DFT results

Q: What does r²SCAN ΔSCF on r²SCAN+rVV10 geometries give for a Ti atom (in HI2OTi; bonded to O and 2 I, and to 2 O of the surface) of the adsorbed product of the step O-TiI3* + H2O → O-TiI2(OH)* + HI (earlier: TiI4 binds at O-H and loses I as HI) on hydroxylated anatase TiO₂ (001) facet with 4.7 singly coordinated OH groups per nm² (adsorption density 0.78 nm⁻²) (remark: its lab check passed, but had no case like this; the real surface's full reconstruction is left out; the product may have lower forms; less sure for a transition metal in a compound)?
A: The ΔBE(Ti 2p3/2) vs. the substrate peak is -0.83 eV, the initial-state contribution to the Ti 2p3/2 core-level shift relative to the substrate peak is -0.68 eV and the final-state (screening) contribution to the Ti 2p3/2 binding energy shift from the substrate line is -0.15 eV.